Calculated properties

Task: estimate the r2SCAN+U shifted to the HSE06 gap result for F₇MoTl₄ (space group C2/m, No. 12).
Answer: static index of refraction (electronic only) 1.91, high-frequency dielectric constant ε_∞ 3.66, index of refraction at 589 nm 1.99, long-wavelength refractive-index anisotropy 0.086, optical birefringence at 589 nm 0.115 and Abbe value 15

Q: What does r2SCAN+rVV10 shifted to the HSE06 gap give for As₂P₆Sr₅ (space group C2/m, No. 12)?
A: The static index of refraction (electronic only) is 2.87, the high-frequency dielectric constant ε_∞ is 8.26, the index of refraction at 589 nm is 3.63, the long-wavelength refractive-index anisotropy is 0.124, the optical birefringence at 589 nm is 0.155 and the direct absorption edge (α = 1 μm⁻¹) is 2.10 eV.

Q: What does r2SCAN+rVV10 shifted to the HSE06 gap give for Cs2NpO2Cl4 (space group C2/m)?
A: The static index of refraction (electronic only) is 1.72, the high-frequency dielectric constant ε_∞ is 2.94, the index of refraction at 589 nm is 1.74, the long-wavelength refractive-index anisotropy is 0.023, the optical birefringence at 589 nm is 0.039 and the Abbe value is 36.

Q: What does r2SCAN+rVV10 shifted to the HSE06 gap give for C₁₃H₁₀F₃NO₂ (space group P-1, No. 2)?
A: The static index of refraction (electronic only) is 1.92, the high-frequency dielectric constant ε_∞ is 3.68, the index of refraction at 589 nm is 2.21, the long-wavelength refractive-index anisotropy is 0.798, the optical birefringence at 589 nm is 1.412 and the direct absorption edge (α = 1 μm⁻¹) is 2.52 eV.

Task: estimate the r2SCAN+rVV10 shifted to the HSE06 gap result for ZrSeS (space group Pmn21).
Answer: static index of refraction (electronic only) 3.03, high-frequency dielectric constant ε_∞ 9.21, index of refraction at 589 nm 4.05, long-wavelength refractive-index anisotropy 0.535, optical birefringence at 589 nm 1.246 and direct absorption edge (α = 1 μm⁻¹) 1.43 eV

Q: What does r2SCAN+rVV10 shifted to the HSE06 gap give for RbTiSe2S (space group P-1)?
A: The static index of refraction (electronic only) is 2.66, the high-frequency dielectric constant ε_∞ is 7.06, the index of refraction at 589 nm is 3.36, the long-wavelength refractive-index anisotropy is 0.621, the optical birefringence at 589 nm is 1.679 and the direct absorption edge (α = 1 μm⁻¹) is 1.78 eV.

Q: What does r2SCAN shifted to the HSE06 gap give for SrPdCr2O8 (space group P-3)?
A: The static index of refraction (electronic only) is 2.30, the high-frequency dielectric constant ε_∞ is 5.29, the index of refraction at 589 nm is 2.51, the long-wavelength refractive-index anisotropy is 0.080, the optical birefringence at 589 nm is 0.154 and the direct absorption edge (α = 1 μm⁻¹) is 2.88 eV.

Q: What does r2SCAN+U shifted to the HSE06 gap give for Ge₂NiO₆Zn (space group P2₁/c, No. 14)?
A: The static index of refraction (electronic only) is 1.86, the high-frequency dielectric constant ε_∞ is 3.44, the index of refraction at 589 nm is 1.89, the long-wavelength refractive-index anisotropy is 0.030, the optical birefringence at 589 nm is 0.030 and the Abbe value is 39.